DFT results

When the aqueous-phase H3PO4 attack that cleaves the Ti–O bond of the Ti-silicate model cluster Ti(OH)3-OSi(OH)3 (3 further explicit waters, etchant at 1 mol/L, a path on which the metal first binds the new group) is calculated with ωB97M-V/SMD//B3LYP-D4 (remark: this method missed its lab check; includes the metal's uptake of water; the metal may hold too few waters; forms with a further bridge, which can be much lower, were left out), the ΔE_elec of the reactant complex vs. separated reactants is -100.7 kJ mol⁻¹, the electronic energy of intermediate I1 (bond retained, non-aqua ligand newly attached to the metal) measured from the separated-reactant limit is -121.0 kJ mol⁻¹, the E_el(TS2, Ti–O forming) − E_el(separated reactants) is -87.9 kJ mol⁻¹, the electronic energy of the second intermediate (bond intact, new non-water ligand on the metal) relative to separated reactants is -125.1 kJ mol⁻¹ and the E_elec(TS3, H transfer) − ΣE_elec(isolated reactants) is -81.2 kJ mol⁻¹. We ran ωB97M-V/SMD//B3LYP-D4 on OH⁻ cleavage of Si-C in SiF3-CH2F(aq), a cluster model of a low-κ film as made or after plasma (3 further explicit waters, etchant at 1 mol/L, associative path) (remark: this method missed its lab check) and found that its ΔE_elec of the reactant complex vs. separated reactants is -21.1 kJ mol⁻¹, its E_elec rel. to isolated reactants (INT, adduct) is -161.2 kJ mol⁻¹, its electronic energy of the second transition state relative to the separated reactants (Si-O forms, Si-C breaks and H transfer) is -17.9 kJ/mol and its electronic energy change from the isolated reactants to the product complex is -260.5 kJ mol⁻¹. When the BF2-OSi(OH)3 + H2F3⁻ reaction in water (B–O cleavage, borosilicate glass cluster model) (3 further explicit waters, etchant at 1 mol/L, associative path) is calculated with ωB97M-V/SMD//B3LYP-D4 (remark: this method missed its lab check), the ΔE_elec of the reactant complex vs. separated reactants is -69.3 kJ mol⁻¹, the relative electronic energy of the first intermediate (adduct, separated reactants = 0) is -109.0 kJ mol⁻¹, the electronic energy of the second transition state (hydrogen transfer) with respect to the isolated reactants is -92.4 kJ mol⁻¹, the E_el(INT2, adduct) − E_el(separated reactants) is -95.0 kJ mol⁻¹, the electronic energy of the third transition state relative to the separated reactants (B-F forms and B-O breaks) is -46.9 kJ/mol and the electronic energy change from the isolated reactants to the product complex is -152.5 kJ mol⁻¹. When the reaction SiH2(SiH3)-SiH3 + OH⁻ (Si-Si cleavage, aqueous, Si cluster model) (no further explicit waters, etchant at 1 mol/L, associative path) is calculated with ωB97M-V/SMD//B3LYP-D4 (remark: this method missed its lab check; with so few waters the separated reactants lie too high, so the etchant seems too reactive), the ΔE_elec of the reactant complex vs. separated reactants is -8.3 kJ mol⁻¹, the electronic energy of the first transition state (Si-O bond formation) relative to the separated reactants is -7.3 kJ mol⁻¹, the relative electronic energy of the first intermediate (adduct, separated reactants = 0) is -53.8 kJ mol⁻¹, the INT2 electronic energy relative to infinitely separated reactants (bond broken, new substituent on the central atom) is -53.9 kJ mol⁻¹, the E_elec(TS3, H transfer) − ΣE_elec(isolated reactants) is -35.2 kJ mol⁻¹ and the electronic energy change from the isolated reactants to the product complex is -117.9 kJ mol⁻¹. We ran ωB97M-V/SMD//B3LYP-D4 on Hf-O bond breaking by aqueous H2O2 in the Hf(OSiH3)2(OH)-OSiH3 cluster model of Hf silicate without splitting the etchant's O-O bond (3 further explicit waters, etchant at 1 mol/L, a path on which the metal first binds the new group) (remark: this method missed its lab check; includes the metal's uptake of water; the metal may hold too few waters; forms with a further bridge, which can be much lower, were left out) and found that its ΔE_elec of the reactant complex vs. separated reactants is -114.2 kJ mol⁻¹, its TS1 electronic energy relative to infinitely separated reactants (Hf-O bond forming, H transferring) is -69.7 kJ mol⁻¹, its electronic energy of intermediate I1 (bond retained, non-aqua ligand newly attached to the metal) measured from the separated-reactant limit is -130.6 kJ mol⁻¹, its second-step (2 H transfers) transition-state electronic energy relative to the reactants at infinite separation is -87.3 kJ mol⁻¹, its electronic energy of the second intermediate (bond intact, new non-water ligand on the metal) relative to separated reactants is -100.9 kJ mol⁻¹ and its electronic energy of TS3 (Hf-O bond cleavage) relative to the separated reactants is -65.9 kJ mol⁻¹. We ran ωB97M-V/SMD//B3LYP-D4 on the aqueous oxidation of the Si-H bond of an edge SiH-H group on an H-capped ten-atom silicon cage modelling the Si(100) face, by H2O2 with HF (3 further explicit waters, etchant at 1 mol/L, its parts already together, one-step oxidation) (remark: this method missed its lab check) and found that its ΔE_elec of the reactant complex vs. separated reactants is -24.6 kJ mol⁻¹, its electronic energy of the transition state relative to the separated reactants (Si-O forms, H-O forms, Si-H breaks, O-O breaks and 4 H transfers) is 89.0 kJ/mol and its electronic energy change from the isolated reactants to the product complex is -448.0 kJ mol⁻¹. We ran ωB97M-V/SMD//B3LYP-D4 on the aqueous cleavage of the Ga-O bond of GaCl2(H2O)-OGa(OH)2(H2O) (a cluster model of Ga2O3) by water (3 further explicit waters, in pure water, hydrolysis) (remark: this method missed its lab check; includes the metal's uptake of water; the metal may hold too few waters; forms with a further bridge, which can be much lower, were left out) and found that its ΔE_elec of the reactant complex vs. separated reactants is -59.7 kJ mol⁻¹, its electronic activation energy ΔE‡ for breaking the Ga–O bond, referenced to infinitely separated reactants is -40.0 kJ mol⁻¹ and its electronic energy change from the isolated reactants to the product complex is -58.2 kJ mol⁻¹. We ran ωB97M-V/SMD//B3LYP-D4 on the aqueous cleavage of the Ge-Ge bond of Ge(OGeH3)(GeH3)2-GeH3 (a cluster model of germanium under its native oxide) by HF (3 further explicit waters, etchant at 1 mol/L, direct path with no adduct) (remark: this method missed its lab check) and found that its ΔE_elec of the reactant complex vs. separated reactants is -39.4 kJ mol⁻¹, its electronic energy of the first transition state relative to the separated reactants (Ge-F forms, Ge-Ge breaks and H transfer) is 80.4 kJ/mol, its electronic energy of the reaction intermediate (bond broken, new group bound to the centre) relative to the isolated reactants is 68.8 kJ mol⁻¹, its electronic energy of the second transition state (hydrogen transfer) with respect to the isolated reactants is 75.2 kJ mol⁻¹ and its electronic energy change from the isolated reactants to the product complex is -43.4 kJ mol⁻¹. When Si–N bond cleavage in Si(CH3)3-NHSiH3 (SiCN cluster model) by HF with H3PO4 in aqueous solution (3 further explicit waters, etchant at 1 mol/L, its parts already together, direct path with no adduct) is calculated with ωB97M-V/SMD//B3LYP-D4 (remark: this method missed its lab check), the ΔE_elec of the reactant complex vs. separated reactants is -57.1 kJ mol⁻¹, the ΔE(TS) from separated reactants, Si–F formation, Si–N cleavage, H transfer is -35.4 kJ mol⁻¹ and the electronic energy change from the isolated reactants to the product complex is -109.6 kJ mol⁻¹. When OH⁻-mediated Al–Sb bond scission in the AlSb model cluster AlCl2(H2O)-SbH2 in water (3 further explicit waters, etchant at 1 mol/L, hydrolysis) is calculated with ωB97M-V/SMD//B3LYP-D4 (remark: this method missed its lab check; includes the metal's uptake of water; the metal may hold too few waters), the ΔE_elec of the reactant complex vs. separated reactants is -152.9 kJ mol⁻¹, the electronic energy of the first transition state relative to the separated reactants (Al-Sb breaks) is -127.5 kJ/mol, the electronic energy of the intermediate relative to the separated reactants (with the bond broken and no new group other than water on the metal) is -145.0 kJ/mol, the electronic energy of the second transition state (hydrogen transfer) with respect to the isolated reactants is -129.4 kJ mol⁻¹ and the electronic energy change from the isolated reactants to the product complex is -210.8 kJ mol⁻¹. When the aqueous cleavage of the Ge-Si bond of Ge(SiH3)3-SiH3 (a cluster model of SiGe) by OH⁻ with N(CH3)4⁺ (3 further explicit waters, etchant at 1 mol/L, its parts already together, direct path with no adduct) is calculated with ωB97M-V/SMD//B3LYP-D4 (remark: this method missed its lab check), the ΔE_elec of the reactant complex vs. separated reactants is -28.4 kJ mol⁻¹, the electronic energy of transition state 1 (Ge–Si → Ge–O exchange) vs. separated reactants is 55.7 kJ mol⁻¹, the electronic energy of the reaction intermediate (bond broken, new group bound to the centre) relative to the isolated reactants is 54.7 kJ mol⁻¹, the electronic energy of the second transition state (hydrogen transfer) with respect to the isolated reactants is 75.0 kJ mol⁻¹ and the electronic energy change from the isolated reactants to the product complex is -11.5 kJ mol⁻¹. When the H3PO4-promoted aqueous-phase hydrolysis of the Si-Ge linkage in the SiH(GeH3)(OH)-GeH3 cluster representing SiGe (3 further explicit waters, etchant at 1 mol/L, direct path with no adduct) is calculated with ωB97M-V/SMD//B3LYP-D4 (remark: this method missed its lab check), the ΔE_elec of the reactant complex vs. separated reactants is -43.5 kJ mol⁻¹, the electronic energy of the first transition state relative to the separated reactants (Si-O forms, Si-Ge breaks and H transfer) is 34.6 kJ/mol, the electronic energy of the reaction intermediate (bond broken, new group bound to the centre) relative to the isolated reactants is 20.5 kJ mol⁻¹, the second-step (2 H transfers) transition-state electronic energy relative to the reactants at infinite separation is 36.6 kJ mol⁻¹ and the electronic energy change from the isolated reactants to the product complex is -113.6 kJ mol⁻¹. We ran ωB97M-V/SMD//B3LYP-D4 on the aqueous cleavage of the Si-O bond of Si(OH)2F-OH by OH⁻ (3 further explicit waters, etchant at 1 mol/L, associative path) (remark: this method missed its lab check) and found that its ΔE_elec of the reactant complex vs. separated reactants is -98.7 kJ mol⁻¹, its electronic energy of the first transition state (Si-O bond formation) relative to the separated reactants is -53.3 kJ mol⁻¹, its E_elec rel. to isolated reactants (INT, adduct) is -107.1 kJ mol⁻¹, its E_elec of transition state TS2 (Si–O cleavage with 2-fold H transfer) relative to the sum of the isolated reactant energies is -52.5 kJ mol⁻¹ and its electronic energy change from the isolated reactants to the product complex is -98.3 kJ mol⁻¹. When the reaction Si(OH)3-OSi(CH3)3 + OH⁻ (aqueous Si–O cleavage, cluster model for silylated oxides or low-k films) (3 further explicit waters, etchant at 1 mol/L, associative path) is calculated with ωB97M-V/SMD//B3LYP-D4 (remark: this method missed its lab check), the ΔE_elec of the reactant complex vs. separated reactants is -89.7 kJ mol⁻¹, the electronic energy of the first transition state (Si-O bond formation) relative to the separated reactants is -38.7 kJ mol⁻¹, the E_elec rel. to isolated reactants (INT, adduct) is -65.6 kJ mol⁻¹, the electronic energy of the second saddle point (Si-O breaking) relative to the separated-reactant asymptote is -44.1 kJ mol⁻¹ and the electronic energy change from the isolated reactants to the product complex is -73.7 kJ mol⁻¹.